Simulation summary

H interstitial near the nitrided SiO2/4H-SiC interface on the polar faces, 4.9 Å into the 4H-SiC from interface 1, the Si face, (0001), of 4H-SiC against nitrided SiO2, bonded to 1 C + 1 Si at charge +1, bonded to 4 Si at charge -1 | hybrid DFT (HSE06) (remark: one site in one model; shallow levels aren't counted; its depth differs with its charge) | favored charge state with the Fermi energy at the 4H-SiC VBM 1 e | defect charge state with the Fermi level at the conduction band edge of 4H-SiC -1 e